First-principles data

## gas-phase dissociative ionization e⁻ + Te(NH2)(NEt2) → Te(NEt2)⁺ + NH2 + 2 e⁻
B2GP-PLYP-D3(BJ)//ωB97X-D3(BJ) results
remark: not checked against measurements; a ground state's spin is unsure
E$_{th}$ (thermochemical, 0 K): 9.35 eV